[DFT-r2SCAN] LaO9Ta3 in P21/m: field gradient Vzz (La) = 16.1 ×10²¹ V/m², field gradient's asymmetry (La) = 0.11, quadrupole coupling size (La) = 80.3 MHz, highest NQR line (La) = 17.2 MHz
[DFT-r2SCAN] CoMn5 in Cmmm: shear modulus = 62.8 GPa, Young's modulus = 154 GPa, Poisson ratio = 0.23, density = 6.80 g/cm³, hydrostatic bulk modulus = 94.0 GPa, universal anisotropy index = 2.4
[DFT-r2SCAN] CaRh2Zn3 in P6/mmm: mean Bader charge (Ca) = 1.41 e, mean Bader charge (Rh) = -0.89 e, mean Bader charge (Zn) = 0.12 e
[r²SCAN+U] Fe6O7F5 in C2: magnetisation = 0.059 T
[DFT-r2SCAN] ordered NiGa0.5Al0.5 in Fm-3m: states at the Fermi level = 0.41 per eV per atom
[DFT-r2SCAN] ordered LaCu2Ge1.5Si0.5 in P-4m2 (remark: metallic, and in good metals electrons carry most of the heat): bulk over shear modulus = 1.99, longitudinal sound speed = 4.88 km/s, transverse sound speed = 2.68 km/s, mean sound speed = 2.98 km/s, Debye temperature = 340 K, minimum lattice thermal conductivity = 0.83 W/(m K)
[DFT-r2SCAN] HfZr8 in I4/mmm: interband ε2 (0.5 eV) = 25, interband ε2 (0.75 eV) = 31, interband ε2 (1 eV) = 30, interband ε2 (1.25 eV) = 28, interband ε2 (1.5 eV) = 26, interband ε2 (2 eV) = 17
[r²SCAN+rVV10] AsCdInS in R3m: electron mass (in the ab plane) = 0.065 m_e, electron mass (along c) = 0.094 m_e
[DFT-r2SCAN] Ag2PRbS3Se in Cm: distance to the next valence band = 0.80 eV
[r²SCAN+rVV10] ordered Cs0.5Rb0.375Na0.125Cl in R-3m: energy above hull = 53 meV/atom, cohesive energy = 3.32 eV/atom, density = 3.12 g/cm³
[DFT-r2SCAN] SrCu2S2 in Fddd: volume = 18.9 Å³ per atom
[DFT-r2SCAN] As2Cu3KO10 in C2/m: bulk over shear modulus = 2.70, longitudinal sound speed = 4.23 km/s, transverse sound speed = 2.11 km/s, mean sound speed = 2.37 km/s, Debye temperature = 299 K, minimum lattice thermal conductivity = 0.84 W/(m K)
[DFT-r2SCAN] FeHf3Ir2 in Cmmm: volume = 16.9 Å³ per atom
[r²SCAN+rVV10] Rb2TiSe2S in P-1: formation energy = -1.50 eV per atom
[DFT-r2SCAN] Co3Si4Zr2 in Cmce: permittivity at 633 nm (ε1) = 3.9, permittivity at 633 nm (ε2) = 15
[DFT-r2SCAN] CoMgY in P-62m: formation energy = 0.01 eV per atom
[r²SCAN+rVV10] BaSrMgAsP in Cmc21: distance to the next valence band = 0.03 eV
[r²SCAN+rVV10] ordered Rb0.5Li0.5PbI3 in R3: mean Bader basin volume (Rb) = 29.3 Å³, mean Bader basin volume (Li) = 4.5 Å³, mean Bader basin volume (Pb) = 27.4 Å³, mean Bader basin volume (I) = 54.0 Å³
[r²SCAN+U] CrF6FeRb2 in I4/mmm: theoretical band gap = 2.38 eV
[r²SCAN shifted to the HSE06 gap] Li2NdPmSe4 in P2/m (remark: 4f levels left out): theoretical onset above band gap = 0.95 eV, onset of direct absorption at 10 per μm = 3.17 eV, direct absorption at 589 nm = 0.00 per μm, efficiency of an ideal solar cell 0.5 μm thick by direct absorption = 2.5 %
[DFT-r2SCAN] GaPt2Zr2 in C2/c: states at the Fermi level = 0.85 per eV per atom
[DFT-r2SCAN] CoPd12Pt3 in P4/mmm: sizes of spin moments (with spin-orbit coupling, Co) = 2.35 μB, sizes of spin moments (with spin-orbit coupling, Pt) = 0.26 μB, net spin moment (with spin-orbit coupling) = 6.22 μB per formula unit
[r²SCAN+rVV10 shifted to the HSE06 gap] RbS5Tl in Cm: theoretical onset above band gap = 0.33 eV, onset of direct absorption at 10 per μm = 2.78 eV, direct absorption at 589 nm = 0.00 per μm, efficiency of an ideal solar cell 0.5 μm thick by direct absorption = 9.7 %
[r²SCAN+rVV10 shifted to the HSE06 gap] (NH4)2Cu3(PO3F)4 in P21/c: onset of direct absorption at 1 per μm = 4.16 eV, theoretical onset above band gap = 0.00 eV, onset of direct absorption at 10 per μm = 4.16 eV, direct absorption at 589 nm = 0.00 per μm, efficiency of an ideal solar cell 0.5 μm thick by direct absorption = 0.0 %
[r²SCAN+U] NiO6RhSr3 in R-3c: mean Bader basin volume (Sr) = 15.8 Å³, mean Bader basin volume (Ni) = 10.8 Å³, mean Bader basin volume (Rh) = 10.4 Å³, mean Bader basin volume (O) = 13.0 Å³
[DFT-r2SCAN] AgAsO8V2 in P-3m1: mean electron effective mass = 2.00 electron masses
[DFT-r2SCAN] K2LaNpO6 in Fm-3m: formation energy = -2.82 eV per atom
[r²SCAN+rVV10] Cl6K2PbTl in P21/c: net magnetic moment = 0.00 μB per atom
[r²SCAN+U+rVV10] AgCl6CsMo in P312: field gradient Vzz (Mo) = 13.9 ×10²¹ V/m², field gradient's asymmetry (Mo) = 0.00, quadrupole coupling size (Mo) = 7.40 MHz, highest NQR line (Mo) = 2.22 MHz, field gradient Vzz (Cl) = 10.9 ×10²¹ V/m², field gradient's asymmetry (Cl) = 0.67
[DFT-r2SCAN] Co2CuNi in R3m: nearest neighbours (Co–Co) = 2.43 Å, nearest neighbours (Co–Ni) = 2.47 Å, nearest neighbours (Cu–Cu) = 2.48 Å
[DFT-r2SCAN] Ba3EuRu2O9 in P63/mmc: formation energy = -2.39 eV per atom
[DFT-r2SCAN] CoGaRuY2 in Imm2: states at the Fermi level per eV per atom of its element (Y 4d) = 0.56, states at the Fermi level per eV per atom of its element (Co 3d) = 0.61, states at the Fermi level per eV per atom of its element (Ru 4d) = 0.55, states at the Fermi level per eV per atom of its element (Ga 4s) = 0.036, states at the Fermi level per eV per atom of its element (Ga 4p) = 0.49